Simulation summary

Q: What does rev-vdW-DF2//r2SCAN+rVV10 give for the reaction C2H5S* → C2H5* + S* at a full inhibitor layer of diethyl sulfide (bound by Et2S → C2H5S* + C2H5*; 2.6 per nm²) on pristine Mo(110) (1.54 nm² cell) (remark: r2SCAN+rVV10 missed its lab check on layers' densities and losses; other bonds change too; the reference surface relaxed to a lower form)?
A: The activation barrier is 0.49 eV.

Task: estimate the rev-vdW-DF2//r2SCAN+rVV10 result for the reaction O-H* + WF6 → O-WF5* + HF (first ligand exchange) on α-phase Al₂O₃(0001) surface after hydroxylation, with an areal density of bridging OH of 15.3 nm⁻² (1.37 nm² cell) (remark: r2SCAN+rVV10 missed its lab check on barriers).
Answer: transition-state energy relative to an intermediate 0.43 eV, ETS relative to separated reactants -0.50 eV, reverse activation energy from an intermediate 0.68 eV and overall activation energy, largest rise from any state to a later one, with desorption included 0.74 eV

Q: What does ωB97M-V//r2SCAN+rVV10 give for the etch step (*Ge)2(*GeF)SiF + HF(g) → (*Ge)2SiF2 + *GeHF (HF breaking the Si-Ge dimer bond) on Si₀.₅Ge₀.₅(100)-(2×1) surface, each dimer atom capped by one F (at a site where one Si atom starts bonded to F at 1.59, Ge at 2.38, Ge at 2.39, Ge at 2.46 Å, 1.22 nm² cell) (remark: r2SCAN+rVV10 missed its lab check on barriers; one random arrangement of the alloy)?
A: The intrinsic barrier from the adsorbed state is 1.41 eV, the transition state energy with respect to the separated reactants is 0.98 eV and the reverse reaction barrier is 2.79 eV.

Task: estimate the rev-vdW-DF2//r2SCAN+rVV10 result for the reaction O-H* + HfCp2Cl2 → O-Hf(C5H5)Cl2* + CpH (HfCp2Cl2 = dichlorobis(cyclopentadienyl)hafnium) on amorphous WO3 with 4.1 OH per nm² (a model of tungsten's native oxide) (1.46 nm² cell) (remark: r2SCAN+rVV10 missed its lab check on barriers; a lower path may exist; one patch of a glass that a learned potential made).
Answer: transition-state energy relative to the adsorbed state 1.25 eV and ETS relative to the separated reactants 0.36 eV

Q: What does HSE06-D3(BJ)//r2SCAN+rVV10 give for the reaction C6H11O* + H2O → C6H12O + OH* at a full inhibitor layer of 3-hexyne (bound by hexyne + H* → C6H11*; 3.0 per nm²) on hydroxylated monoclinic ZrO2(-111), with 4.5 bridging OH per nm² (1.33 nm² cell) (remark: r2SCAN+rVV10 missed its lab check on layers' densities and losses; the top comes before the co-reactant splits)?
A: The transition-state energy relative to the adsorbed state is 1.59 eV and the ETS relative to the separated reactants is 0.40 eV.

Task: estimate the HSE06-D3(BJ)//r2SCAN+rVV10 result for the ligand transfer F* + TiCl4 → Cl* + TiFCl3, which hands Cl to a top La atom (originally bonded to 9 F) on (0001) surface of LaF₃ (1.33 nm² cell) (remark: r2SCAN+rVV10 missed its lab check on barriers; a higher saddle may lie on the way; other bonds change too; the saddle may be that of another motion).
Answer: intrinsic barrier from the adsorbed state 0.34 eV, transition state energy with respect to the separated reactants -1.09 eV, reverse activation barrier relative to the adsorbed products 0.68 eV and overall energy barrier, desorption included (largest energy rise from any state to any later state) 1.33 eV

Task: estimate the RPBE//r2SCAN+rVV10 result for the ligand transfer F* + AlCl(CH3)2 → Cl* + AlF(CH3)2, which hands Cl to a top Ga atom (originally bonded to 3 F and 2 O; already with 1 Cl in place of as many F) on fluorinated β-Ga2O3(010), with 11.6 F per nm² (1.37 nm² cell) (remark: r2SCAN+rVV10 missed its lab check on barriers; a higher saddle may lie on the way; the surface is metastable, as it has a lower form).
Answer: intrinsic barrier from the adsorbed state 0.50 eV and transition state energy with respect to the separated reactants -0.02 eV

Q: What does RPBE//r2SCAN+rVV10 give for the reaction H* + H* → H2(g) (recombinative desorption) at the two atoms of the upper terrace's last dimer (Si-H and Si-H) on otherwise clean Si(001)-(2×1) with rebonded SB step edges (4.73 nm² cell) (remark: r2SCAN+rVV10 missed its lab check on barriers; the steps were kept buckled, though a level form with spins is lower in some methods)?
A: The activation energy is 2.27 eV and the Ea,rev (from adsorbed products) is 0.64 eV.

Task: estimate the rev-vdW-DF2//r2SCAN+rVV10 result for the reaction N-H* + GaMe3 → N-GaMe2* + CH4 (first ligand exchange) on GaN(10-10), with one NH2 on each top Ga and one H on each top N (0.99 nm² cell) (remark: r2SCAN+rVV10 missed its lab check on barriers; a higher saddle may lie on the way).
Answer: forward reaction barrier from the adsorbed state 1.36 eV, ETS relative to separated reactants 0.44 eV, Ea,rev (from adsorbed products) 1.76 eV and overall activation energy, largest rise from any state to a later one, with desorption included 1.36 eV

Q: What does r2SCAN+rVV10 give for the etch step *AlCl2 + *Cl → AlCl3(g) (the Al is an adatom, and takes Cl from the terrace) on (110) surface of NiAl with 1.1 terrace Cl per nm² (0.92 nm² cell) (remark: not checked against measurements; a higher saddle may lie on the way)?
A: The activation energy is 0.26 eV, the reverse activation barrier relative to the adsorbed products is 0.12 eV and the overall energy barrier, desorption included (largest energy rise from any state to any later state) is 1.72 eV.

Task: estimate the ωB97M-V//r2SCAN+rVV10 result for the reaction CH3* + H* → CH2* + H2(g) (elimination from an adsorbed fragment; the group's H leaves with the other site's H, and its C atom bonds to that site) at an atom of a step's edge and the lower terrace's nearest (Si-CH3 and C-H) on bilayer-stepped 4H-SiC(0001̄), otherwise H-saturated (2.62 nm² cell) (remark: not checked against measurements).
Answer: activation energy 4.87 eV and Ea,rev (from adsorbed products) 2.26 eV

Task: estimate the rev-vdW-DF2//r2SCAN+rVV10 result for the reaction Ru(EtCp)* + H2 → RuH* + EtCpH on amorphous SiO2 with 4.1 OH per nm², carrying the product of O-H* + Ru(EtCp)(dmpd) → O-Ru(EtCp)* + Hdmpd (1.45 nm² cell) (remark: not checked against measurements; one patch of a glass that a learned potential made; the precursor's own reaction is doubtful; the reference surface isn't in its lowest form; the reference surface relaxed to a lower form; the saddle may be that of another motion; the slab has a lower form).
Answer: transition-state energy relative to the adsorbed state 1.35 eV and ETS relative to the separated reactants 1.01 eV

Task: estimate the r2SCAN+rVV10 result for the etch step ClF3(g) → Cl (on 3 Nb) + 3 F (each on 3 Nb) (ClF3 breaking its Cl-F bond) on bare Nb(110) (1.23 nm² cell) (remark: not checked against measurements; no saddle was found).
Answer: activation energy from the initial state 0.00 eV

Task: estimate the r2SCAN+rVV10 result for the reaction OctPO3H2 → C8H18O3P* + H* (by O-H scission, opening one of the surface's Si-N bonds; OctPO3H2 = octylphosphonic acid) on a-Si₃N₄ with 4.3 NH₂/nm² and 4.3 NH/nm² (2.33 nm² cell) (remark: this method missed its lab check on barriers; a higher saddle may lie on the way; its edge-sharing tetrahedra may be unusually reactive; one patch of a glass that a learned potential made; the slab has a lower form).
Answer: transition-state energy relative to the adsorbed state 0.09 eV, ETS relative to the separated reactants -1.79 eV and greatest barrier out of a local minimum on the reaction path 0.20 eV

Task: estimate the HSE06-D3(BJ)//r2SCAN+rVV10 result for the reaction O-H* + GaMe3 → O-GaMe2* + CH4 (first ligand exchange) on hydroxylated wurtzite ZnO(0001) with 5.6 bridging OH/nm² (1.08 nm² cell) (remark: r2SCAN+rVV10 missed its lab check on barriers; a more strongly bound state lies off this path; the polar slab has an unscreened field).
Answer: forward reaction barrier from the adsorbed state 1.25 eV

Task: estimate the ωB97M-V//r2SCAN+rVV10 result for the ligand transfer Cl* + Hacac → acac* + HCl, which hands acac to a top Cu atom (originally bonded to 3 Cl) on (110) surface of CuCl (1.60 nm² cell) (remark: r2SCAN+rVV10 missed its lab check on barriers; a lower path may exist; the whole slab distorted, so it may not be the real surface).
Answer: intrinsic barrier from the adsorbed state 2.04 eV, transition state energy with respect to the separated reactants 1.11 eV and reverse activation barrier relative to the adsorbed products -0.07 eV

Q: What does optB88-vdW//r2SCAN+rVV10 give for the reaction N-H* + Hf(NEtMe)4 → N-Hf(NEtMe)3* + HNEtMe (Hf(NEtMe)4 = tetrakis(ethylmethylamido)hafnium) on amorphous Si₂N₂O substrate exposing 1.7 NH₂, 3.4 OH and 3.4 NH sites per square nanometer (1.18 nm² cell) (remark: r2SCAN+rVV10 missed its lab check on barriers; crowded by its periodic images; its edge-sharing tetrahedra may be unusually reactive; one patch of a glass that a learned potential made; the slab has a lower form)?
A: The transition-state energy relative to the adsorbed state is 0.40 eV and the ETS relative to the separated reactants is -1.19 eV.

Task: estimate the HSE06-D3(BJ)//r2SCAN+rVV10 result for the ligand transfer O* + SOCl2 → O-SOCl* + Cl*, which hands Cl to a top Hf atom (originally bonded to 6 O) on bare (1̄11) surface of monoclinic HfO₂ (1.31 nm² cell) (remark: not checked against measurements; a higher saddle may lie on the way; the ligand ends on another atom; the saddle covers only a later part of the step).
Answer: intrinsic barrier from the adsorbed state 0.10 eV, transition state energy with respect to the separated reactants -1.24 eV and maximum energy climb along the reaction path, from any state to a later one 0.10 eV

Task: estimate the optB88-vdW//r2SCAN+rVV10 result for the reaction SiMe3(NMe2) → SiMe3* + NMe2* (SiMe3(NMe2) = (dimethylamino)trimethylsilane) on pristine Cu(111) (0.88 nm² cell) (remark: r2SCAN+rVV10 missed its lab check on barriers).
Answer: transition-state energy relative to the adsorbed state 1.89 eV and ETS relative to the separated reactants 1.08 eV

Task: estimate the RPBE//r2SCAN+rVV10 result for the reaction SiH4(g) + H* → SiH3* + H2(g) (exchange with a surface group; the molecule's H atom bonds to the surface group's H atom, and the rest of the molecule stays on the surface) at a surface N atom on AlN(0001̄) with adsorbed H (H on three top atoms in four, 1.00 nm² cell) (remark: not checked against measurements).
Answer: forward reaction barrier from the adsorbed state 1.01 eV, ETS relative to separated reactants 1.09 eV, Ea,rev (from adsorbed products) 0.89 eV and overall activation energy, largest rise from any state to a later one, with desorption included 1.09 eV

Task: estimate the RPBE//r2SCAN+rVV10 result for the reaction P (adatom) + As (top layer) → P (top layer) + As (adatom) (an adatom's exchange into the top layer) on adsorbate-free AlAs(110) (1.36 nm² cell) (remark: not checked against measurements; a lower path may exist).
Answer: activation energy 0.81 eV and Ea,rev 0.95 eV

Task: estimate the rev-vdW-DF2//r2SCAN+rVV10 result for the reaction Si(OH)(OtBu)3 → C12H27O4Si* + H* (by O-H scission; Si(OH)(OtBu)3 = tris(tert-butoxy)(hydroxy)silane) on pristine Ru(0001) (1.01 nm² cell) (remark: r2SCAN+rVV10 missed its lab check on barriers; crowded by its periodic images).
Answer: transition-state energy relative to the adsorbed state 0.53 eV and ETS relative to the separated reactants -0.86 eV

Task: estimate the rev-vdW-DF2//r2SCAN+rVV10 result for the etch step (*Ge)2GeCl2 + HCl(g) → (*Ge)GeCl3 + *GeH (HCl breaking the Ge-Ge back bond; once the site has reacted with 1 Cl2) on Ge(100)-(2×1):Cl with one Cl on each dimer atom (1.28 nm² cell) (remark: r2SCAN+rVV10 missed its lab check on barriers; a lower path may exist; includes the strain of a crowded layer).
Answer: intrinsic barrier from the adsorbed state 0.82 eV, transition state energy with respect to the separated reactants 0.68 eV, reverse reaction barrier 1.06 eV and maximum energy climb along the reaction path, from any state to a later one 0.82 eV

Task: estimate the RPBE//r2SCAN+rVV10 result for the etch step *IrCl3 + *Cl → IrCl4(g) (the Ir is an adatom, and takes Cl from the terrace) on (111) surface of iridium carrying 1.0 Cl per nm² on the terrace (1.02 nm² cell) (remark: not checked against measurements).
Answer: activation energy 0.55 eV and reverse activation barrier relative to the adsorbed products 0.30 eV

Q: What does r2SCAN on r2SCAN+rVV10 geometries give for the reaction Si-Si + HF → Si-F + H-Si of one molecule with one Si-Si bond in a-Si:H with 10 at.% H (H₁₂Si₁₀₈ model) (at one 2.43 Å bond picked for a low product, with the attacked Si bonded to 4 Si, and the leaving Si to 4 Si at angles of 62°, 91° and 119° to the bond) (remark: barely checked against measurements; a learned potential made the glass; other bonds change too; probably about 0.2 eV too low, to judge by coupled cluster on molecules; the highest of 2 saddles)?
A: The energy barrier relative to the most stable pre-reaction complex at the bond is 0.29 eV.

Q: What does r2SCAN+rVV10 give for the reaction P (adatom) + As (top layer) → P (top layer) + As (adatom) (an adatom's exchange into the top layer) on clean Si(001)-(2×1) with its surface layer replaced by As (2.36 nm² cell) (remark: not checked against measurements)?
A: The activation energy is 0.85 eV and the Ea,rev is 0.09 eV.

Q: What does PBE0-D3(BJ) on r2SCAN+rVV10 geometries give for the reaction P=O + H2O → P(OH)-OH of one molecule with one P=O bond in BPSG with an atomic ratio B:P:Si = 3:2:14 (modeled as Si₂₈B₆P₄O₇₅) (at one 1.45 Å bond picked as typical, with the attacked P bonded to O at 1.45, O at 1.57, O at 1.57 and O at 1.58 Å, and the double bond's O to P at 1.45 Å, the 1st of 2 such) (remark: barely checked against measurements; the glass is a bond-switching model; other bonds change too; probably about 0.2 eV too low, to judge by coupled cluster on molecules; includes the molecule's move from another atom, where it may react more easily)?
A: The energy barrier relative to the most stable pre-reaction complex at the bond is 1.57 eV.

Task: estimate the rev-vdW-DF2//r2SCAN+rVV10 result for the reaction Cl* + H* → HCl(g) (recombinative desorption) at neighbouring atoms of two dimers in one row (Si-Cl and Si-H) on otherwise clean silicon(001)-2×1 with one gallium atom bonded to the first atom as its dimer partner (2.36 nm² cell) (remark: r2SCAN+rVV10 missed its lab check on barriers).
Answer: activation energy 2.41 eV, Ea,rev (from adsorbed products) 0.22 eV and overall activation energy, largest rise from any state to a later one, with desorption included 2.61 eV

Q: What does r2SCAN+rVV10 give for the reaction AsH2C(CH3)3(g) → AsHC(CH3)3* + H* (dissociative adsorption; AsHC(CH3)3 goes to the Ga atom and H to the As atom) at a threefold atom at the trench's edge and the dimer atom that it bears (bare Ga and bare As) on clean GaAs(001)-β2(2×4) (2.55 nm² cell) (remark: this method missed its lab check on barriers)?
A: The forward reaction barrier from the adsorbed state is 1.08 eV, the ETS relative to separated reactants is -0.08 eV and the Ea,rev is 0.82 eV.

Q: What does HSE06-D3(BJ)//r2SCAN+rVV10 give for the reaction O-Si(SiCl3)Cl2* + H2O → O-Si(SiCl3)Cl(OH)* + HCl (co-reactant's ligand exchange; following O-H* + Si2Cl6 → O-Si(SiCl3)Cl2* + HCl; the grafted Si is bonded to one O of the surface; SiCl3 = trichlorosilyl) on amorphous InGaZnO4 with 6.9 OH per nm² (1.16 nm² cell) (remark: r2SCAN+rVV10 missed its lab check on barriers; one patch of a glass that a learned potential made)?
A: The transition-state energy relative to an intermediate is 0.86 eV, the ETS relative to separated reactants is -0.01 eV, the reverse activation energy from an intermediate is 0.66 eV and the overall activation energy, largest rise from any state to a later one, with desorption included is 0.86 eV.

Task: estimate the RPBE//r2SCAN+rVV10 result for the reaction PH3(g) → PH2* + H* (dissociative adsorption) at the two atoms of one dimer (bare Ge and bare Ge) on clean (2×1)-reconstructed Si₀.₇₅Ge₀.₂₅(001) under −1.0% epitaxial strain, matched to Si (2.36 nm² cell) (remark: r2SCAN+rVV10 missed its lab check on barriers; one random arrangement of the alloy; the adsorbed state is at another site).
Answer: forward reaction barrier from the adsorbed state 1.11 eV

Q: What does rev-vdW-DF2//r2SCAN+rVV10 give for the etch step *PtCl3 + *Cl → PtCl4(g) (the Pt is an adatom, and takes Cl from the terrace) on (111) surface of platinum carrying 3.7 Cl per nm² on the terrace (1.07 nm² cell) (remark: not checked against measurements; a higher saddle may lie on the way; its electronic state is in doubt)?
A: The activation energy is 0.43 eV and the reverse activation barrier relative to the adsorbed products is 0.37 eV.